formula & space group & case & theory & DOS within ~0.2 eV of E_F [states/eV per atom] \\
\hline
CaIr2SiP & I4mm & at the lattice parameters of CaCo2SiP & HISS & 0.197 \\